Calculated properties

Task: estimate the r2SCAN result for an O atom (bonded to 1 In, 1 Ga and 1 Zn; to 1 Ga and 2 Zn without the defect; 2.64 Å from the defect) at an O vacancy holding one H (charge +1; as H on metal; the missing O was bonded to 2 In and 2 Zn; nearest metals Zn at 1.7 Å, In at 2.3 Å, Zn at 2.4 Å, In at 2.8 Å and Zn at 4.3 Å) in low-density a-InGaZnO4 model with ρ = 5.24 g·cm⁻³ (remark: such values missed their lab check; a learned potential made the glass; includes a lasting rearrangement of the glass).
Answer: ¹⁷O quadrupolar coupling constant C_Q 4.44 MHz and electric field gradient asymmetry parameter 0.72